First-principles data

1. trisilylamine adsorbed on bare TiN(111), ending in Ti, coverage 1.08 per nm², reacted: split into Si3NH7 (on Ti) and 2 × H (on Ti), 2 Si-H bonds opened: vdW-DF2 (remark: the same calculation in r2SCAN+rVV10 missed its lab check; other products may be lower) ΔE_ads, reactive, from the gas phase (exothermic < 0) -6.61 eV
2. hexafluoroacetylacetone (enol) adsorbed on hydroxylated monoclinic ZrO2(-111), with 4.5 bridging OH per nm², coverage 0.75 per nm², reacted: split into C5HO2F6 (on Zr) and H (on O), 1 O-H bond opened: HSE06-D3//r2SCAN+rVV10 (remark: not checked against measurements; other products may be lower) ΔE_ads, reactive, from the gas phase (exothermic < 0) -2.03 eV
3. SiBr4 on amorphous HfO2 with 6.7 OH/nm², coverage 0.84 per nm², reacted: split into SiBr3 (on O) and Br (on Hf), 1 Br-Si bond opened: rev-vdW-DF2//r2SCAN+rVV10 (remark: not checked against measurements; one small patch, and a learned potential made the glass; other products may be lower) ΔE_ads, reactive, from the gas phase (exothermic < 0) -2.06 eV
4. SiCl4 adsorbate on hydroxylated hexagonal wurtzite ZnO(10-10) with surface densities of 3.0 nm⁻² terminal OH, 3.0 nm⁻² bridging OH and 3.0 nm⁻² H2O, coverage 0.75 per nm², reacted: split into SiOHCl3 (with OH from the surface, unbound) and Cl (on Zn), 1 Si-Cl bond opened: RPBE-D3//r2SCAN+rVV10 (remark: not checked against measurements; other products may be lower) ΔE_ads, reactive, from the gas phase (exothermic < 0) -1.54 eV
5. adsorption of Ru(acac)3 on bare W(110), coverage 0.67 per nm², reacted: split into RuC10H14O4 (on W) and C5H7O2 (on W), 2 Ru-O bonds opened: r2SCAN+rVV10 (remark: this method missed its lab check; other products may be lower) ΔE_ads, reactive, from the gas phase (exothermic < 0) -7.27 eV
6. GeCl4 adsorbed on bare α-Al2O3(0001), coverage 0.73 per nm², reacted: split into GeCl3 (on Al and O) and Cl (on Al), 1 Ge-Cl bond opened: r2SCAN+rVV10 (remark: not checked against measurements; other products may be lower) ΔE_ads, reactive, from the gas phase (exothermic < 0) -1.97 eV
7. AlMe2Cl-adsorbed Si(111) slab with one F atom on each top Si atom, coverage 0.87 per nm², reacted: AlC2H6FCl (with F from the surface, on Si): r2SCAN+rVV10 (remark: not checked against measurements; an idealized termination; counts from the monomer, though the vapour can be largely dimers; other products may be lower) ΔE_ads, reactive, from the gas phase (exothermic < 0) -0.73 eV
8. O3 adsorbed on Ru(0001) precovered with 1 ML H in fcc hollows, coverage 0.99 per nm², reacted: split into O2H2 (with H2 from the surface, on Ru) and O (on Ru), 1 O-O bond opened: r2SCAN+rVV10 (remark: not checked against measurements; other products may be lower) ΔE_ads, reactive, from the gas phase (exothermic < 0) -5.11 eV
9. SiMe3Cl adsorbed on bare bixbyite In2O3(111), coverage 0.56 per nm², reacted: split into SiC3H9 (on O) and Cl (on In), 1 Si-Cl bond opened: rev-vdW-DF2//r2SCAN+rVV10 (remark: not checked against measurements; other products may be lower) ΔE_ads, reactive, from the gas phase (exothermic < 0) -2.56 eV
10. HF on the bare TiC(100) surface, coverage 0.82 per nm², reacted: split into F (on Ti) and H (on C), 1 F-H bond opened: vdW-DF2 (remark: the same calculation in r2SCAN+rVV10 missed its lab check; other products may be lower) ΔE_ads, reactive, from the gas phase (exothermic < 0) -2.11 eV
11. NF3 adsorbed on bare β-Ga2O3(010), coverage 0.73 per nm², reacted: split into NO (with O from the surface, unbound) and 3 × F (on Ga), 3 F-N bonds opened: rev-vdW-DF2//r2SCAN+rVV10 (remark: not checked against measurements; the surface is metastable, as it has a lower form; other products may be lower) ΔE_ads, reactive, from the gas phase (exothermic < 0) -7.03 eV
12. ruthenocene on clean Ir(111), coverage 0.98 per nm², reacted: split into RuC10H8 (on Ir) and 2 × H (on Ir), 2 C-H bonds opened: rev-vdW-DF2 (remark: the same calculation in r2SCAN+rVV10 missed its lab check; other products may be lower) ΔE_ads, reactive, from the gas phase (exothermic < 0) -2.20 eV
13. CO on amorphous InGaZnO4 with 6.9 OH/nm², coverage 0.86 per nm², reacted: CHO2 (with OH from the surface, on In and Zn): ωB97M-V//r2SCAN+rVV10 (remark: not checked against measurements; one small patch, and a learned potential made the glass; the surface is metastable, as it has a lower form; other products may be lower) ΔE_ads, reactive, from the gas phase (exothermic < 0) -0.21 eV
14. NH2 adsorbed on Si0.5Ge0.5(100)-(2×1), with one Cl on each dimer atom, coverage 0.82 per nm², reacted: its N on 1 Ge and 1 Si, inserted into a surface bond, and in the surface 1 Ge-Si bond opened: HSE06-D3//r2SCAN+rVV10 (remark: not checked against measurements; electrons probably enter the slab's conduction band, so it's sensitive to the cell and method; one random arrangement of the alloy; other products may be lower) ΔE_ads, reactive, from the gas phase (exothermic < 0) -2.16 eV
15. H2O2 on clean Mo(110), coverage 0.89 per nm², reacted: split into 2 × OH (on Mo), 1 O-O bond opened: vdW-DF2 (remark: the same calculation in r2SCAN+rVV10 missed its lab check) ΔE_ads, reactive, from the gas phase (exothermic < 0) -6.08 eV
16. O2/Ge(100)-(2×1) with OH and H on opposite ends of each dimer and every OH on the same side of the row, coverage 0.78 per nm², reacted: 2 of its O on 1 Ge, inserted into a surface bond, and in the surface 1 Ge-Ge bond opened: RPBE-D3//r2SCAN+rVV10 (remark: not checked against measurements; other products may be lower) ΔE_ads, reactive, from the gas phase (exothermic < 0) -1.23 eV
17. SiCl4 on the pristine bixbyite Y2O3 (111) surface, coverage 0.52 per nm², reacted: split into SiCl3 (on O) and Cl (on Y), 1 Si-Cl bond opened: HSE06-D3//r2SCAN+rVV10 (remark: not checked against measurements; other products may be lower) ΔE_ads, reactive, from the gas phase (exothermic < 0) -4.34 eV
18. XeF2 adsorbed on hydroxylated hexagonal La2O3(0001), with 10.0 OH per nm², coverage 0.83 per nm², reacted: split into Xe (unbound) and 2 × F (on La), 2 Xe-F bonds opened: r2SCAN+rVV10 (remark: not checked against measurements; one of several forms of this termination; the surface is metastable, as it has a lower form; other products may be lower) ΔE_ads, reactive, from the gas phase (exothermic < 0) -4.72 eV
19. BCl3 on the GaN(0001) surface with 3/4 ML OH and 1/4 ML H2O on the top Ga atoms, coverage 0.95 per nm², reacted: split into BOHCl2 (with OH from the surface, unbound) and Cl (on Ga), 1 B-Cl bond opened: rev-vdW-DF2//r2SCAN+rVV10 (remark: not checked against measurements; the slab has an unscreened polarization field; the surface is metastable, as it has a lower form; other products may be lower) ΔE_ads, reactive, from the gas phase (exothermic < 0) -1.75 eV
20. C2H4 on amorphous SiO2 with 4.1 OH/nm², coverage 0.69 per nm², reacted: 1 of its C on 1 Si, 1 of its C on 1 O, inserted into a surface bond, and in the surface 1 Si-O bond opened: ωB97M-V//r2SCAN+rVV10 (remark: the same calculation in r2SCAN+rVV10 missed its lab check; one small patch, and a learned potential made the glass; the surface is metastable, as it has a lower form; other products may be lower) ΔE_ads, reactive, from the gas phase (exothermic < 0) -0.47 eV
21. InI3 on clean Cu(111), coverage 1.14 per nm², reacted: split into In (on Cu) and 3 × I (on Cu), 3 I-In bonds opened: vdW-DF2 (remark: the same calculation in r2SCAN+rVV10 missed its lab check; counts from the monomer, though the vapour can be largely dimers; other products may be lower) ΔE_ads, reactive, from the gas phase (exothermic < 0) -2.52 eV
22. ClF3 on the bare (110) surface of rutile SnO2, coverage 0.78 per nm², reacted: split into FCl (on O) and 2 × F (on Sn), 2 Cl-F bonds opened: ωB97M-V//r2SCAN+rVV10 (remark: not checked against measurements; depends on the slab's thickness; other products may be lower) ΔE_ads, reactive, from the gas phase (exothermic < 0) -4.57 eV
23. trisilylamine adsorbed on bare Co(0001), coverage 1.19 per nm², reacted: split into Si3NH8 (on Co) and H (on Co), 1 Si-H bond opened: r2SCAN+rVV10 (remark: this method missed its lab check; other products may be lower) ΔE_ads, reactive, from the gas phase (exothermic < 0) -4.49 eV
24. HfBr4 on a-Si3N4 with 4.3 NH2 and 4.3 NH per nm², coverage 0.86 per nm², reacted: split into HfBr3 (on N) and Br (on Si), 1 Br-Hf bond opened: RPBE-D3//r2SCAN+rVV10 (remark: not checked against measurements; one small patch, and a learned potential made the glass; the surface is metastable, as it has a lower form; other products may be lower) ΔE_ads, reactive, from the gas phase (exothermic < 0) -2.36 eV
25. SiMe3(NHSiMe3) adsorbed on bare cubic TaN(100), distorted, coverage 0.65 per nm², reacted: split into SiC3H10N (on Ta) and SiC3H9 (on Ta), 1 Si-N bond opened: rev-vdW-DF2 (remark: the same calculation in r2SCAN+rVV10 missed its lab check; the thin slab distorts; the surface is metastable, as it has a lower form; other products may be lower) ΔE_ads, reactive, from the gas phase (exothermic < 0) -1.72 eV
26. GaEt3 adsorbed on bare RuAl(110), coverage 1.00 per nm², reacted: split into GaC2H5 (on Al and Ru) and 2 × C2H5 (on Ru), 2 Ga-C bonds opened: vdW-DF2 (remark: the same calculation in r2SCAN+rVV10 missed its lab check; other products may be lower) ΔE_ads, reactive, from the gas phase (exothermic < 0) -1.71 eV
27. HfCp(NMe2)3 adsorbed on bare AlN(10-10), coverage 0.59 per nm², reacted: split into HfC9H17N2 (on Al and N) and C2H6N (on Al), 1 Hf-N bond opened: r2SCAN+rVV10 (remark: not checked against measurements; other products may be lower) ΔE_ads, reactive, from the gas phase (exothermic < 0) -5.06 eV
28. SiMe3(NEt2) adsorbed on bare RuO2(110), coverage 0.85 per nm², reacted: split into SiC6H16N (on O) and CH3 (on Ru), 1 Si-C bond opened: r2SCAN+rVV10 (remark: this method missed its lab check; the slab's magnetism is unchecked; the slab's magnetism is probably much exaggerated; other products may be lower) ΔE_ads, reactive, from the gas phase (exothermic < 0) -2.97 eV